Simulation summary

At the r2SCAN level, EuYB₂O₆ [R-3, no. 148] shows a saturation magnetisation μ_0M_s of 0.57 T.
According to r2SCAN, Fe2Pt [I41/amd] has a saturation magnetisation μ_0M_s of 1.85 T and a spin polarization at E_F of -60 %.
According to r2SCAN, CuPd₃Co [C2/m, no. 12] has a saturation magnetisation μ_0M_s of 0.48 T and a spin polarization at E_F of -58 %.
At the r2SCAN level, FeMn₂Ge₃ [Cmmm, no. 65] shows a saturation magnetisation μ_0M_s of 0.81 T and a spin polarization at E_F of -6 %.
According to r2SCAN, Al₂IrCo₂FeMn₂ [P-4m2, no. 115] has a saturation magnetisation μ_0M_s of 0.82 T and a spin polarization at E_F of 95 %.
According to r2SCAN, CuPtRh [P3m1, no. 156] has a saturation magnetisation μ_0M_s of 0.14 T and a spin polarization at E_F of 4 %.
At the r2SCAN level, PaPuGe2O8 [I-4m2] shows a saturation magnetisation μ_0M_s of 0.35 T.
According to r2SCAN+rVV10, PuURb₂Se₄ [P2/m, no. 10] has a saturation magnetisation μ_0M_s of 0.37 T and a spin polarization at E_F of 100 %.
At the r2SCAN level, Ni12IrPt3 [P4/mmm] shows a saturation magnetisation μ_0M_s of 0.74 T and a spin polarization at E_F of -73 %.
According to r2SCAN, GaFe₈Ti₃ [R3m, no. 160] has a saturation magnetisation μ_0M_s of 1.07 T and a spin polarization at E_F of 0.0 %.
At the r2SCAN+rVV10 level, VSe₄At [C2/c, no. 15] shows a saturation magnetisation μ_0M_s of 0.013 T and a spin polarization at E_F of 54 %.
At the r2SCAN level, OsZnCa₂O₆ [P2₁/c, no. 14] shows a saturation magnetisation μ_0M_s of 0.20 T and a spin polarization at E_F of 100 %.
At the r2SCAN level, PtPdFe₄ [F-43m, no. 216] shows a saturation magnetisation μ_0M_s of 1.79 T and a spin polarization at E_F of -51 %.
At the r2SCAN level, MoEuSr₂O₆ [C2/m, no. 12] shows a saturation magnetisation μ_0M_s of 0.57 T and a spin polarization at E_F of 100 %.
At the r2SCAN+rVV10 level, UTe₄Cl₆ [C2/m, no. 12] shows a saturation magnetisation μ_0M_s of 0.061 T and a spin polarization at E_F of 64 %.
According to r2SCAN, HfCa₂K₃O₆ [C2/m, no. 12] has a saturation magnetisation μ_0M_s of 0.063 T and a spin polarization at E_F of -100 %.
According to r2SCAN+U, U₂CeRb₃O₉ [P3m1, no. 156] has a saturation magnetisation μ_0M_s of 0.047 T.
At the r2SCAN+U level, Tl2FeF6 [P-1] shows a saturation magnetisation μ_0M_s of 0.34 T and a spin polarization at E_F of 38 %.
According to r2SCAN, SrCaMg2Ni [P4/mmm] has a saturation magnetisation μ_0M_s of 0.048 T and a spin polarization at E_F of 15 %.
At the r2SCAN+rVV10 level, NpPb₂Li₂O₆ [P-3, no. 147] shows a saturation magnetisation μ_0M_s of 0.067 T.
According to r2SCAN, Mn₅Sc₂B₄ [Fmmm, no. 69] has a saturation magnetisation μ_0M_s of 0.82 T and a spin polarization at E_F of -49 %.
According to r2SCAN, CoRhIr [Imm2] has a saturation magnetisation μ_0M_s of 0.60 T and a spin polarization at E_F of -7 %.
According to r2SCAN, Ga₃Sr₈N₈ [C2/m, no. 12] has a saturation magnetisation μ_0M_s of 0.025 T and a spin polarization at E_F of 49 %.
According to r2SCAN, NbFeCoIr [Pmmm] has a saturation magnetisation μ_0M_s of 0.60 T and a spin polarization at E_F of -75 %.
According to r2SCAN, CoNi5 [C2/m] has a saturation magnetisation μ_0M_s of 1.01 T and a spin polarization at E_F of -72 %.
At the r2SCAN+U level, MnNbVO6 [Pca21] shows a saturation magnetisation μ_0M_s of 0.59 T.
According to r2SCAN+rVV10, AuCeBaTeSe₂ [Cmcm, no. 63] has a saturation magnetisation μ_0M_s of 0.064 T.
According to r2SCAN+U, Ni₇LuO₁₂ [Im-3, no. 204] has a saturation magnetisation μ_0M_s of 0.44 T and a spin polarization at E_F of 100 %.
According to r2SCAN, EuMn2GeN [Cmcm] has a saturation magnetisation μ_0M_s of 0.94 T and a spin polarization at E_F of 81 %.
At the r2SCAN+U level, TlNi(SO4)2 [C2/m] shows a saturation magnetisation μ_0M_s of 0.069 T and a spin polarization at E_F of 99 %.
At the r2SCAN level, Pt₇Mo [I4/mmm, no. 139] shows a saturation magnetisation μ_0M_s of 0.088 T and a spin polarization at E_F of 3 %.
At the r2SCAN level, Ir₃Ce [R-3m, no. 166] shows a saturation magnetisation μ_0M_s of 0.013 T and a spin polarization at E_F of 1 %.